DFT results

r2SCAN run on Cu3Mn2Sb4 (P63/mmc, No. 194), 121Sb Mössbauer spectroscopy finished: average isomer shift relative to InSb = -0.48 mm/s
r2SCAN+rVV10 run on AgY2Sb4 (P-4m2, No. 115), 121Sb Mössbauer spectroscopy finished: average isomer shift relative to InSb = -0.37 mm/s
r2SCAN+rVV10 run on BiAu4Ba2Sb3 (P-4m2, No. 115), 121Sb Mössbauer spectroscopy finished: average isomer shift relative to InSb = -0.36 mm/s
r2SCAN+rVV10 run on Sb2TeS2 (C2/m, No. 12), 121Sb Mössbauer spectroscopy finished: average isomer shift relative to InSb = -5.13 mm/s
r2SCAN+rVV10 run on Sb3O2S2 (C2/m, No. 12), 121Sb Mössbauer spectroscopy finished: average isomer shift relative to InSb = -4.63 mm/s
r2SCAN+rVV10 run on Mn3Sb4N4H10O2S8 (P-1, No. 2), 121Sb Mössbauer spectroscopy finished: average isomer shift relative to InSb = -4.43 mm/s
r2SCAN+rVV10 run on InV3Sb5 (P6/mmm, No. 191), 121Sb Mössbauer spectroscopy finished: average isomer shift relative to InSb = -1.40 mm/s
r2SCAN+rVV10 run on InSb3Te6 (P21/m, No. 11), 121Sb Mössbauer spectroscopy finished: average isomer shift relative to InSb = -5.60 mm/s